Calculated properties

With PBE0@PBE, we obtain for a (100)-oriented surface of PbFCl-type BaFCl (8.7-Å-thick slab) an EA of 0.7 eV.